Within PBE0-D3(BJ), gaseous Y(NCO)3 is found to have an Y-N bond length (central atom to ligand) of 2.138 angstrom, an intrinsic atomic orbital charge on the central Y of 1.54 e and a Bader partial charge on the Y centre of 2.28 e.